r2SCAN+rVV10 run on BaCa2C2O6F2 (Cmcm) finished: shear modulus μ = 35 GPa, E-modulus = 91 GPa
r2SCAN+rVV10 run on La5Sb3 (P63/mcm) finished: shear modulus μ = 32 GPa, E-modulus = 80 GPa